First-principles data

[DFT (PBEsol)] CoCu in R-3m, No. 166, (11-20) surface plane, slab thickness = 5.0 Å: net moment = 0.9 μB per atom
[BEEF-vdW] Fe2Rh2Pt5 in Fmmm, (010) surface, 11.4 Å film: net moment = 1.0 μB per atom
[r2SCAN meta-GGA] GdAu2Si2 in I4/mmm, No. 139, (100) surface plane, slab thickness = 4.2 Å: net moment = 1.4 μB per atom
[r2SCAN meta-GGA] Zr3Ti2Zn, (110) film, about 9 Å thick, with Hf for the outermost Ti: net moment = 0.3 μB per atom
[TM] Fe3W in Pm-3m, No. 221: net moment = 0.5 μB per atom
[WC] MnNi2Zn in I4/mmm, No. 139, (100) surface plane, slab thickness = 7.5 Å: net moment = 1.1 μB per atom
[r2SCAN meta-GGA] Tl2MnCl2Br4 in I4/mmm, No. 139, (101) surface plane, slab thickness = 5.7 Å: net moment = 0.3 μB per atom
[GAM] MnPd10 in C2/m, (001) surface, 11.8 Å film: net moment = 0.6 μB per atom